Simulation summary

Compound, Space group, Case, Theory, Energy relative to the unstrained structure [meV atom⁻¹], Average in-plane stress (tensile positive) [GPa]
rock-salt PbSe, Fm-3m, -1.6% biaxial strain in the (001) plane, DFT (LDA), 7.069, -2.790
CdTe, -, ε_biax = +1.2% in the (001) plane, PET-OMAD-S (machine-learned potential), 1.137, 0.458
TeZn, -, ε_biax = +0.8% in the (001) plane, PBE+D3(BJ), 0.700, 0.484